DFT results

1. rhombohedral Mg1 O6 Sc2 Sn1 (space group #146): r2SCAN average on-site harmonic force constant for magnesium 151 N/m, average on-site harmonic force constant for scandium 259 N/m, average on-site harmonic force constant for tin 428 N/m, average on-site harmonic force constant for oxygen 201 N/m
2. tetragonal Ga3 Os1 (space group #136): r2SCAN average on-site harmonic force constant for osmium 337 N/m, average on-site harmonic force constant for gallium 137 N/m
3. monoclinic Ga1 Li1 N2 Sr1 (space group #12): r2SCAN average on-site harmonic force constant for lithium 87 N/m, average on-site harmonic force constant for strontium 109 N/m, average on-site harmonic force constant for gallium 263 N/m, average on-site harmonic force constant for nitrogen 180 N/m
4. monoclinic Cr1 F1 O4 P1 (space group #15): r2SCAN+U average on-site harmonic force constant for chromium 427 N/m, average on-site harmonic force constant for phosphorus 841 N/m, average on-site harmonic force constant for oxygen 329 N/m, average on-site harmonic force constant for fluorine 155 N/m